Computed values

With TASK, we obtain for a C dangling bond (backed by three Si, a C adatom over a second-layer C) with added OH near the interface of SiO2 on the polar faces of 4H-SiC (0.4 Å deep in amorphous SiO2 measured from interface 1, SiO2 on the (0001) Si face of 4H-SiC) (remark: one site in one model; a metastable level in HSE06; a lower structure may be missing; the defect moves or rebonds away from this site; its depth differs with its charge; the same calculation in HSE06 missed its lab check) a +2/+1 CTL referenced to the 4H-SiC VBM of 0.55 eV and a +1/0 CTL referenced to the 4H-SiC VBM of 0.13 eV.